Task: estimate the DFT-r2SCAN result for BaLaSi4N7 (P6_3mc, no. 186).
Answer: bulk elastic modulus 165 GPa

Q: What does r2SCAN+rVV10 give for C6H14ClGdN10O7 (P-1)?
A: The bulk elastic modulus is 22 GPa.

Task: estimate the r2SCAN+rVV10 result for SrCa5Se6 (C2/m).
Answer: bulk elastic modulus 52 GPa

Task: estimate the DFT-r2SCAN result for KYP2O7 (P2_1/c, no. 14).
Answer: bulk elastic modulus 34 GPa

Q: What does DFT-r2SCAN give for the Sr-Mg-Pd compound SrMgPd2 (R-3m, no. 166)?
A: The bulk elastic modulus is 47 GPa.

Q: What does DFT-r2SCAN give for Sc2MgHfAs4 (scandium magnesium hafnium arsenide) (P2/m, no. 10)?
A: The bulk elastic modulus is 92 GPa.

Q: What does DFT-r2SCAN give for the Y-Zr-Zn compound Y4ZrZn5 (P4/mmm, no. 123)?
A: The bulk elastic modulus is 72 GPa.

Task: estimate the DFT-r2SCAN result for TbHP4O12 (P21/c).
Answer: bulk elastic modulus 37 GPa

Task: estimate the DFT-r2SCAN result for the V-Ni-Zn compound VNi3Zn2 (P4/mmm, no. 123).
Answer: bulk elastic modulus 186 GPa

Task: estimate the DFT-r2SCAN result for NiPt3B2 (nickel platinum boride) (Pm, no. 6).
Answer: bulk elastic modulus 218 GPa

Q: What does r2SCAN+rVV10 give for PuP2S6 (P4_2/m, no. 84)?
A: The bulk elastic modulus is 24 GPa.

Q: What does DFT-r2SCAN give for SrRh6Si4 (P-6m2)?
A: The bulk elastic modulus is 199 GPa.

Q: What does DFT-r2SCAN give for Pd6Ag2B (palladium silver boride) (Fm-3m, no. 225)?
A: The bulk elastic modulus is 157 GPa.

Task: estimate the DFT-r2SCAN result for LuInO3 (lutetium indium oxide) (P6_3cm, no. 185).
Answer: bulk elastic modulus 166 GPa

Q: What does r2SCAN+rVV10 give for Mg4MnTe5 (magnesium manganese telluride) (I-4, no. 82)?
A: The bulk elastic modulus is 40 GPa.

Q: What does DFT-r2SCAN give for Y3IrO6 (yttrium iridium oxide) (R-3, no. 148)?
A: The bulk elastic modulus is 104 GPa.

Task: estimate the DFT-r2SCAN result for Zr3NiPdAuAl3 (P-6, no. 174).
Answer: bulk elastic modulus 146 GPa

Task: estimate the DFT-r2SCAN result for MnPdPtO6 (manganese palladium platinum oxide) (P-31c, no. 163).
Answer: bulk elastic modulus 226 GPa

Task: estimate the r2SCAN+U result for LiYMo3O8 (lithium yttrium molybdenum oxide) (P3m1, no. 156).
Answer: bulk elastic modulus 127 GPa

Task: estimate the r2SCAN+rVV10 result for Ba2PdCuSb2 (barium palladium copper antimonide) (P-6m2, no. 187).
Answer: bulk elastic modulus 55 GPa

Task: estimate the DFT-r2SCAN result for TbCuAl (P-62m).
Answer: bulk elastic modulus 88 GPa

Q: What does DFT-r2SCAN give for the Ca-La-Pd-Al compound CaLaPd4Al2 (P-6m2, no. 187)?
A: The bulk elastic modulus is 74 GPa.

Task: estimate the r2SCAN+U result for CsMo(SO4)2 (P-3, no. 147).
Answer: bulk elastic modulus 27 GPa

Q: What does DFT-r2SCAN give for the La-Mg-Ir compound La3Mg7Ir4 (C2/m, no. 12)?
A: The bulk elastic modulus is 76 GPa.

Task: estimate the r2SCAN+rVV10 result for RuBi4I2 (ruthenium bismuth iodide) (I4/m, no. 87).
Answer: bulk elastic modulus 18 GPa

Task: estimate the DFT-r2SCAN result for the Y-Zr-Co-Al compound YZrCo2Al (Imm2, no. 44).
Answer: bulk elastic modulus 107 GPa

Task: estimate the DFT-r2SCAN result for the Sr-Cu-Zn compound SrCuZn (P-6m2, no. 187).
Answer: bulk elastic modulus 45 GPa

Q: What does r2SCAN+U give for K2VF5 (potassium vanadium fluoride) (Immm, no. 71)?
A: The bulk elastic modulus is 41 GPa.

Task: estimate the DFT-r2SCAN result for FeSi-type OsSi (P2_13, no. 198).
Answer: bulk elastic modulus 224 GPa

Task: estimate the DFT-r2SCAN result for Ca2Pd2Sn (Fdd2).
Answer: bulk elastic modulus 60 GPa

Task: estimate the DFT-r2SCAN result for the Co-Ni-Al compound Co4NiAl5 (P4/mmm, no. 123).
Answer: bulk elastic modulus 179 GPa

Q: What does DFT-r2SCAN give for Hf (R-3m)?
A: The bulk elastic modulus is 110 GPa.
As measured, Hf (phase not stated) has a bulk modulus of 109 GPa (measurement temperature between 1 and 300 K).